full-Heusler CrCo2Al, +0.8% biaxial strain in the (001) plane by PET-OMat-S (machine-learned potential) => strain energy 1.108 meV per atom, avg. in-plane stress (+ = tension) 1.940 GPa
Ta3Al2C3Si2 (R3m), -0.75% biaxial strain in the (10-10) plane by SevenNet-0 (machine-learned potential) => strain energy 1.082 meV per atom, avg. in-plane stress (+ = tension) -1.805 GPa
bridgmanite (MgSiO3) (Pnma), +1.5% uniaxial strain along [100] by PET-MAD-S 1.6 (machine-learned potential) => strain energy 2.654 meV per atom, axial stress under uniaxial loading (tensile positive) 6.891 GPa
ordered Cd0.25Zn0.75Te (Cm), -2.25% biaxial strain in the (001) plane by PET-OMat-S (machine-learned potential) => strain energy 6.377 meV per atom, avg. in-plane stress (+ = tension) -1.493 GPa
ordered Ge0.125Si0.875 (Pm), +1.2% uniaxial strain along [001] by Tersoff (force field) => strain energy 1.280 meV per atom, axial stress under uniaxial loading (tensile positive) 1.688 GPa
ordered Ge0.75Si0.25 (P3m1), -2.25% biaxial strain in the (0001) plane by Tersoff (force field) => strain energy 13.89 meV per atom, avg. in-plane stress (+ = tension) -4.646 GPa
Ga3AlN4 (P-43m), +0.5% uniaxial strain along [111] by PBEsol => strain energy 0.299 meV per atom, axial stress under uniaxial loading (tensile positive) 1.852 GPa
Cs2PtI6 (Fm-3m), +2.4% biaxial strain in the (111) plane by LDA => strain energy 4.104 meV per atom, avg. in-plane stress (+ = tension) 0.693 GPa
spinel Co2SiO4, +1.5% biaxial strain in the (001) plane by rigid-ion Morse (force field) => strain energy 3.715 meV per atom, avg. in-plane stress (+ = tension) 3.963 GPa
ordered Hg0.5Zn0.5Se0.5Te0.5 (R3m), -3% biaxial strain in the (10-10) plane, other dimensions held by LDA => strain energy 20.26 meV per atom, avg. in-plane stress (+ = tension) -3.979 GPa
ordered Zr0.5Ti0.5Si (Pmn2_1), +1% biaxial strain in the (001) plane, other dimensions held by PET-OMat-S (machine-learned potential) => strain energy 3.317 meV per atom, avg. in-plane stress (+ = tension) 3.179 GPa
In5Bi3 (I4/mcm), -3% uniaxial strain along [110] by LDA (remark: doubtful) => strain energy 3.599 meV per atom
In3GaSe4 (I-42m), +0.75% uniaxial strain along [001] by PBEsol => strain energy 0.294 meV per atom, axial stress under uniaxial loading (tensile positive) 0.520 GPa
GaAlN2 (P3m1), +2% biaxial strain in the (0001) plane, other dimensions held by PET-OMat-S (machine-learned potential) => strain energy 12.35 meV per atom, avg. in-plane stress (+ = tension) 8.473 GPa
β-Ge3N4 (P63/m), +3% biaxial strain in the (0001) plane, other dimensions held by PET-OMAD-S (machine-learned potential) => strain energy 29.01 meV per atom, avg. in-plane stress (+ = tension) 11.76 GPa
BaSrPb2O6 (Imm2), +1.5% shear strain between [100] and [010] by PBEsol => strain energy 0.328 meV per atom, shearing stress (τ) 0.483 GPa